Computed values

the study of adsorption in HSE06+D4 (starting from r²SCAN's structures) run on orthorhombic B₄TaW₃ in No. 25, (001) surface plane finished: adsorption energy of hydrogen from HSE06 with the D4 dispersion correction = -0.62 eV
r²SCAN+rVV10 run on PtCd7Sb16 in I222 finished: cell volume per atom = 30.7 Å³/atom
r²SCAN+rVV10 run on monoclinic Cu₂GaTe₃ in No. 9, (110) surface plane finished: surface energy σ = 0.55 J/m²
r2SCAN meta-GGA run on YMg4Cu in Cmmm, (100) surface finished: WF = 3.36 eV
the study of a defect in HSE06 (on r²SCAN+rVV10's structures) run on monoclinic LiCN₅H₂ in No. 14, O at the N position (ON) finished: defect acceptor charge transition level (CTL) relative to E_V from the HSE06 hybrid functional = 3.01 eV, HSE06 ionization energy of the deepest defect level, measured from the nearer band edge = 2.48 eV, HSE06 dopant donor ionization energy E_C − E_D = 2.48 eV
r2SCAN meta-GGA run on cubic Ga₈Pd₁₆RuZr₇ in No. 225 finished: cell volume per atom = 16.2 Å³/atom
HSE06 hybrid DFT run on hexagonal K₃P (tripotassium phosphide) in No. 194 finished: calculated bandgap energy = 0.89 eV
r²SCAN, against HSE06's band edges run on Ag2CuPO4 in P1, Ni on Cu's site finished: depth of the donor charge transition level from the CBM = 0.30 eV, deepest defect level measured from the nearest band edge = 0.30 eV, classical barrier for nonradiative carrier capture = 0.21 eV, photon energy at the acceptor emission maximum = 0.71 eV
r2SCAN meta-GGA run on monoclinic C₇Y₄ in No. 14 finished: elongation ratio of the Wulff shape = 1.68, equilibrium morphology flatness = 1.131, area fraction of the dominant facet family in the Wulff shape = 32 %, weighted surface energy γ̄ (Wulff shape) = 1.24 J/m², formation energy at a particle size of 5 nm = -0.293 eV/atom, sphericity of the equilibrium crystal shape = 0.87
r²SCAN+rVV10 run on rhombohedral Hg₂In₂S in No. 166, (011̄8) surface plane finished: surface energy σ = 0.53 J/m²
HSE06 hybrid DFT run on Hg2ZnTe3 in Cc finished: formation enthalpy = -0.39 eV/atom
r2SCAN meta-GGA run on TbSe2 in P4/nmm finished: D_calc = 7.63 g/cc, decomposition energy ΔE_d (compound minus competing phases) = 33 meV atom⁻¹, N(E_F) = 0.13 per eV per atom